Crystal, System, Functional, Remark, Core-level Si 2p3/2 binding-energy shift (relative to Si bonded to 3 H and N in gaseous SiH3(NiPr2)) [eV]
am-SiO₂ with a surface OH concentration of 4.1 per nm², "Si atom (in C6H16NSi; bonded to 2 H and N, and to O of the surface) of reacted SiH3(NiPr2) (split into C6H16NSi (on O) and H (on Si)), θ = 0.69 nm⁻²", HSE06 ΔSCF on r2SCAN+rVV10 geometries, "not checked against measurements; one small patch, and a learned potential made the glass; the surface is metastable, as it has a lower form; other products may be lower", 1.12